## m-HfO2(-111) fluorinated to 18.3 F atoms/nm², one impact of a neutral 25 eV Ne atom, at normal incidence onto a 0 K slab, aimed 0.1 Å from the highest Hf, flight line 0.54 Å from F (1.8 Å above the top) and 0.10 Å from Hf (at the top), depth below the top host atom, heights above it negative
r2SCAN molecular dynamics results
remark: one trajectory, not a mean
depth z of the projectile 33.5 fs into the simulation: -1.94 angstrom
depth z of the projectile 43 fs into the simulation: -1.75 angstrom
depth z of the projectile 62.9 fs into the simulation: -1.91 angstrom
depth z of the projectile 92.2 fs into the simulation: -2.51 angstrom
depth z of the projectile 121.9 fs into the simulation: -3.40 angstrom
depth z of the projectile 141.5 fs into the simulation: -4.06 angstrom